rev-vdW-DF2 predicts that tetragonal O2 Pb1 Zn1 in P4mm (uniaxial [100] strain of -1%) (remark: doubtful) has a hole effective mass mh* harmonically averaged over directions of 0.882 m0.
DFT (PBEsol) predicts that tetragonal Cs2 Cu2 Se4 Ti1 in P4_2/mcm (remark: doubtful) has a hole effective mass mh* harmonically averaged over directions of 1.159 m0.
TPSS predicts that a sheet of CPH6F has a hole effective mass mh* harmonically averaged over directions of 3.145 m0.
PW91 gives tetragonal As1 H1 Li4 in I4_1/a (uniaxial [001] strain of -2.25%) a hole effective mass mh* harmonically averaged over directions of 1.025 m0.
DFT (PBE) gives orthorhombic Ca1 O6 Pb1 Sn2 in Amm2 (remark: doubtful) a hole effective mass mh* harmonically averaged over directions of 1.624 m0.
DFT (r2SCAN) predicts that MgPbAl4O8 in F-43m (remark: doubtful) has a hole effective mass mh* harmonically averaged over directions of 1.727 m0.
DFT (PBEsol) gives monoclinic ordered In0.8Al0.2P in Cm a hole effective mass mh* harmonically averaged over directions of 0.177 m0.
DFT (PBEsol) predicts that WMoSe2Te2 in P-6m2 has a hole effective mass mh* harmonically averaged over directions of 0.583 m0.